DFT results

| formula | space group | system | functional | result |
|---|---|---|---|---|
| CuAu-ordered Ga$_{0.5}$Al$_{0.5}$As | No. 115 | uniaxial strain ε = +1% along [001] | GFN1-xTB (tight binding) | E(ε) − E(0) 0.368 meV atom⁻¹; uniaxial stress (+ tensile, − compressive) 0.537 GPa |
| cubic V$_6$GaSn | No. 200 | non-spin-polarized | DFT-PBEsol | lattice parameter a 4.814 Å; mass per unit volume 7.354 g cm⁻³; ⟨d$_{NN}$⟩ 2.382 Å |